With r2SCAN, we obtain for tetragonal AlIr2Ti (I4/mmm) (remark: the magnetic order is undecided) a maximum local moment m_max of 0.31 Bohr magnetons, a μ_0M of 0.16 T, a Fermi-level spin polarization magnitude of 0.00 % and a FM stabilisation energy against the most favourable competing order of 4 meV per magnetic atom.